Simulation summary

the reaction SiCl4* → SiCl3* + Cl* on Si-terminated tetragonal WSi2(112) | harmonic transition-state theory on RPBE//rev-vdW-DF2 (remark: the saddle is mainly another motion than the bond's breaking; the reactant is unbound in this method, so this means little) | log10 of the forward rate constant in s⁻¹ (200 °C): 4.2 | log10 of the forward rate constant in s⁻¹ (300 °C): 5.6 | log10 of the forward rate constant in s⁻¹ (400 °C): 6.6
elementary step Ti(NH2)F* + H* → Ti(NH2)* + HF* on N/Ti-terminated TiN(100) | harmonic transition-state theory on r²SCAN+rVV10//rev-vdW-DF2 (remark: the same calculation in rev-vdW-DF2 missed its lab check on barriers; freeing the products takes more than this barrier; a much lower path may exist; a reactant or product has no intact minimum) | log10 of the forward rate constant in s⁻¹ (200 °C, per site at unit coverages): -17.1 | log10 of the forward rate constant in s⁻¹ (300 °C, per site at unit coverages): -11.8 | log10 of the forward rate constant in s⁻¹ (400 °C, per site at unit coverages): -8.1
Cu2O(100) with 5.6 bridging OH per nm² (a model of copper's native oxide), reaction O-H* + HfI4 → O-HfI3* + HI, 1.43 nm² cell, gas at 10 Pa | transition-state theory on rev-vdW-DF2//r²SCAN+rVV10 (remark: this method missed its lab check on sticking probabilities; includes a rearrangement of the surface; with estimated vibrations) | log10 of the net rate per site in s⁻¹, ignoring competing reactions (150 °C): 0.3 | log10 of the net rate per site in s⁻¹, ignoring competing reactions (250 °C): 2.4 | log10 of the net rate per site in s⁻¹, ignoring competing reactions (350 °C): 2.2 | log10 of the net rate per site in s⁻¹, ignoring competing reactions (450 °C): 1.7
diamond cubic Si (Fd-3m), F_i-Au_Si complex, net magnetization 0 μB (q = +2), 1 μB (q = +1) | HISS + one-dimensional multiphonon theory with HSE06 coupling (remark: it has rearranged away from the named sites; such values missed their lab check badly, and real capture can be far faster) | direct multiphonon capture cross-section at 300 K (hole capture at charge +1): 1.8e-16 cm²
missing O atom near the interface of amorphous HfO2 with amorphous InGaZnO4, d = 6.4 Å from interface 1 into a-InGaZnO4, first shell 1 Ga / 2 In / 1 Zn, EF = EV (a-InGaZnO4), μ ref. O2 molecule | DFT-r2SCAN (remark: one site in one model; the defect moves or rebonds away from this site; not converged with the cell's size; a lower structure may be missing; not checked against measurements) | formation energy (charge +2): -0.42 eV
polar orthorhombic (Pca21) Hf0.5Zr0.5O2 with Mg on 6.25% of the cation sites and compensating vacancies on 3.12% of the O sites, (001) film at -2% biaxial strain, one quasi-random Hf15Zr15Mg2O62 cell, single domain, axis 1 the long one and 3 along the polarization as counted from fluorite | DFT-r2SCAN (remark: not checked against measurements) | elastic constant C11: 383 GPa | elastic constant C22: 402 GPa | elastic constant C33: 420 GPa | elastic constant C23: 151 GPa | elastic constant C13: 114 GPa | elastic constant C12: 181 GPa
gas-phase ion-pair formation e⁻ + SiEt(OMe)2 → Si(OMe)2⁺ + C2H5⁻ + e⁻ | CCSD(T)//ωB97X-D3(BJ) (remark: not checked against measurements) | thermochemical threshold energy at 0 K: 10.32 eV
ion-pair production in the gas phase (e + In(SiH3)2 → In(SiH3)⁺ + SiH3⁻ + e) | r²SCAN-D4//ωB97X-D3(BJ) (remark: not checked against measurements) | thermochemical threshold energy at 0 K: 7.11 eV
non-crystalline HfAl2O5, reaction Hf-O + H2O → Hf-OH + H-O of one molecule with one Hf-O bond, one typical site with d(Hf–O) = 2 Å, CN(attacked Hf) = 7 O, CN(leaving O) = 1 Al + 2 Hf, angles at O = 103° and 121° to this bond | PBE0-D3(BJ) on r²SCAN+rVV10 geometries (remark: the same calculation in r2SCAN+rVV10 missed its lab check on reaction energies; a learned potential made the glass; other bonds change too; the search is unsure in glasses with a metal; the attacked bond doesn't fully break) | reaction energy (from the free gas and the empty glass, negative if favourable): 0.16 eV
Br atom loss from gaseous TiBr3 to form TiBr2 | PBE0-D3(BJ)//ωB97X-D3(BJ) (remark: not checked against measurements) | bond dissociation energy at 0 K: 3.76 eV
H2S adsorbed on bare monoclinic HfO2(-111), coverage 0.76 per nm², intact | r²SCAN+rVV10 (remark: at best metastable, as a reacted form is lower in r2SCAN+rVV10) | shortest bond from adsorbate S to surface Hf: 2.80 Å | shortest hydrogen bond (S-H···O, from the adsorbate's H to the acceptor): 1.79 Å | largest change in S-H bond length on adsorption: 0.051 Å
O-transfer step from adsorbed CF2O to the Rh(111) surface, CF2O* → CF2* + O* | harmonic transition-state theory on RPBE//rev-vdW-DF2 (remark: the reactant is unbound in this method, so this means little) | log10 of the forward rate constant in s⁻¹ (200 °C): 3.2 | log10 of the forward rate constant in s⁻¹ (300 °C): 5.0 | log10 of the forward rate constant in s⁻¹ (400 °C): 6.2
protonolysis reaction HfF4(g) + HI(g) → HfF3I(g) + HF(g) | ωB97X-D3(BJ) | Hf-F distance (reacting bond in the first reactant): 1.90 Å | Hf-F Mayer bond order (reacting bond in the first reactant): 0.98 | Hirshfeld charge on the Hf in the first reactant: 1.07 e | H-I distance (reacting bond in the second reactant): 1.61 Å | H-I Mayer bond order (reacting bond in the second reactant): 0.99
cubic diamond (C), Cu_C center, lowest-energy configuration for each charge state | DFT-HSE06 | lowest principal value of the elastic dipole (positive if it expands the crystal) (charge -2, Fermi level at the valence band top): 20.0 eV | middle principal value of the elastic dipole (positive if it expands the crystal) (charge -2, Fermi level at the valence band top): 32.6 eV | highest principal value of the elastic dipole (positive if it expands the crystal) (charge -2, Fermi level at the valence band top): 32.6 eV
cubic Y2O3, H_i center, lowest-energy configuration for each charge state | DFT-r2SCAN (remark: not checked against measurements) | relaxation volume (charge -1, Fermi level at the valence band top): 3.5 Å³ | relaxation volume (charge -1, Fermi level at the conduction band bottom): -0.8 Å³ | slope of the formation energy with tensile biaxial strain in the (001) plane (charge -1, Fermi level at the valence band top): -33 meV/% | slope of the formation energy with tensile strain under uniaxial stress along [110] (charge -1, Fermi level at the valence band top, minimum over orientations): -20 meV/% | slope of the formation energy with tensile strain under uniaxial stress along [110] (charge -1, Fermi level at the valence band top, maximum over orientations): -6 meV/%
cubic Ru1 Si1 (Pm-3m), freestanding (111) thin film (t = 0.42 nm), 5 atomic layers, symmetric Si termination | DFT-r2SCAN (remark: not checked against measurements) | excess energy over the bulk crystal (0 K, surplus atoms referred to diamond Si): 0.586 eV/atom | excess energy per nominal surface area (0 K, surplus atoms referred to diamond Si): 1.59 J/m²
gas-phase reaction MoO2HCl → MoO2 + HCl | PBE0-D3(BJ) (remark: not checked against measurements; the saddle lies below the separated products; the products need a change of spin) | activation enthalpy at 298 K (one step): 254.6 kJ/mol | activation entropy at 298 K and 1 bar (one step): 18 J/(mol K)
BPSG with an atomic ratio B:P:Si = 3:2:14 (modeled as Si28B6P4O75), reaction P=O + HF → P(F)-OH of one molecule with one P=O bond, at one 1.45 Å bond picked as typical, with the attacked P bonded to O at 1.45, O at 1.57, O at 1.57 and O at 1.58 Å, and the double bond's O to P at 1.45 Å, the 1st of 2 such, at the transition state | r²SCAN+rVV10 (remark: the glass is a bond-switching model) | Bader charge of the attacked P: 3.78 e | Bader charge of the double bond's O: -1.43 e | Bader charge of the molecule's F: -0.79 e | Bader charge of the transferred H: 0.69 e
InGaZnO4 (amorphous, quench rate = 3 K/ps), In atom (bonded to 5 O; to 6 O without the defect; 2.57 Å from the defect) at an O vacancy holding two H (charge 0; as two H on metals; the missing O was bonded to 2 In, 1 Ga and 1 Zn; nearest metals Ga at 1.7 Å, Zn at 2.0 Å, In at 2.2 Å, In at 2.6 Å and Zn at 3.3 Å) | DFT-r2SCAN (remark: such values missed their lab check, which had only other elements; a learned potential made the glass) | quadrupole coupling C_Q of ¹¹⁵In: -244 MHz | field-gradient asymmetry η: 0.16
cubic Mo (Im-3m), Hf_Mo center | DFT-PBEsol (remark: this method missed its lab check) | relaxation volume: 3.9 Å³ | slope of the formation energy with tensile biaxial strain in the (110) plane: -75 meV/% | slope of the formation energy with tensile strain under uniaxial stress along [100]: -33 meV/%
SiHF2-SiH3 + HO2⁻ reaction in water (Si–Si bond oxidation, silicon cluster model), stepwise oxidative pathway, 1 M etchant, 3 added explicit waters | ωB97M-V/SMD//B3LYP-D4 (remark: this method missed its lab check; the vibrations don't confirm a saddle) | electronic energy of the third transition state relative to the separated reactants (Si-O forms and Si-O breaks): -45.8 kJ/mol
polar orthorhombic (Pca21) Hf0.5Zr0.5O2 with Lu on 6.25% of the cation sites and compensating vacancies on 1.56% of the O sites, one Hf15Zr15Lu2O63 quasi-random supercell as a single-domain (111) film, equibiaxial strain of -2%, Voigt axes set with 1 on the long axis and 3 on the polarization vector counted from the fluorite structure | DFT-PBEsol (remark: not checked against measurements) | elastic constant C11: 401 GPa | elastic constant C22: 389 GPa | elastic constant C33: 381 GPa | elastic constant C23: 138 GPa | elastic constant C13: 140 GPa | elastic constant C12: 176 GPa
Zn0.67Mg0.33O (wurtzite), Ca content 4.17% of cation sites, cell and ions relaxed to zero stress, one Zn30Mg16Ca2O48 SQS cell, single ferroelectric domain | r²SCAN+rVV10 | clamped-ion piezoelectric constant e33: -0.47 C/m² | internal-strain part of the piezoelectric constant e33: 2.02 C/m² | clamped-ion elastic constant C33: 282 GPa
stack of α-In2Se3 (fourfold side down), α-In2Se3 (fourfold side down) and α-In2Se3 (fourfold side up) (bottom to top) in AbBcA CbBaC AcBbA stacking, site order: bottom to top, uppercase = anion | optB86b-vdW (remark: not checked against measurements) | lattice constant (fixed at the lone layer's): 4.047 Å
a-SiO2 with an OH site density of 4.1 sites/nm², reaction O-H* + Ru(tmm)(CO)3 → O-Ru(CO)3(tmm·H)* (Ru(tmm)(CO)3 = tricarbonyl(trimethylenemethane)ruthenium) at a full inhibitor layer of 1,2,4-triazole (bound by triazole + OH* → C2H2N3* + H2O; 3.4 per nm²), 1.45 nm² periodic slab model | ωB97M-V//r²SCAN+rVV10 (remark: not checked against measurements; one patch of a glass that a learned potential made; the slab has a lower form) | reaction energy (from the separated reactants to the adsorbed products): 1.37 eV
the reaction CH2C(CH)O* → CH2CO* + CH* on Ir(111) | optB88-vdW//rev-vdW-DF2 (remark: the same calculation in rev-vdW-DF2 missed its lab check) | activation barrier from the adsorbed reactant: 0.47 eV
the gas-phase dissociative ionization e⁻ + (CF3)2CHOH → CF3CHOH + CF3⁺ + 2 e⁻, parent molecule: hexafluoroisopropanol | B2GP-PLYP-D3(BJ)//ωB97X-D3(BJ) (remark: this method's mean absolute error is over its lab check's limit) | thermochemical threshold energy at 0 K: 12.75 eV
Ru(0001), with a full layer of H in fcc hollows, surface Ru atom (bonded to 4 H and 9 Ru; 0.1 Å above the adsorbate-free surface's top heavy atom) beside adsorbed atomic N, coverage 0.99 per nm² | r²SCAN ΔSCF on r²SCAN+rVV10 geometries (remark: at best metastable, as a reacted form is lower; a bond of the surface opens) | core-level Ru 3d5/2 binding energy (from the Fermi level, calibrated to one measured line): 279.93 eV | core-level Ru 3d5/2 binding-energy shift (relative to the substrate's own line): -0.07 eV | initial-state part of the Ru 3d5/2 shift (relative to the substrate's own line): -0.17 eV | final-state (screening) part of the Ru 3d5/2 shift (relative to the substrate's own line): 0.10 eV
PtF6(ads) → PtF5(ads) + F(ads) on Si-terminated PtSi(011) (axes b < a < c) | RPBE//rev-vdW-DF2 (remark: this method puts whole depositions too far uphill) | reaction energy (each species adsorbed separately): -2.30 eV
the reaction AlH2(N(CH3)3)* → AlH(N(CH3)3)* + H* on Al-terminated Al3Ta(110) | optB88-vdW//rev-vdW-DF2 (remark: the same calculation in rev-vdW-DF2 missed its lab check; the saddle is mainly another motion than the bond's breaking; the top lies below the separated reactants or products) | activation barrier from the adsorbed reactant: 0.47 eV
near-interface Ge dangling bond backed by three Ge, HfO2 on Ge(001), 0.4 Å inside the Ge from interface 1, where its top (001) surface meets HfO2 | DFT-HSE06 (remark: one site in one model) | net spin moment (charge state +1): 0.00 μB | length of the Ge atom's shortest bond, to Ge (charge state +1): 2.421 Å | intrinsic atomic orbital (IAO) charge of the Ge atom (charge state +1): 0.29 e
gas-phase reaction Ag(NEt2) → AgH + EtN=CHMe | ωB97M-V//PBE0-D3(BJ) (remark: not checked against measurements) | reaction enthalpy at 298 K: 23.9 kJ/mol | Gibbs energy of reaction at 298 K and 1 bar: -22 kJ/mol | Gibbs energy of reaction at 500 K and 1 bar: -55 kJ/mol | Gibbs energy of reaction at 700 K and 1 bar: -87 kJ/mol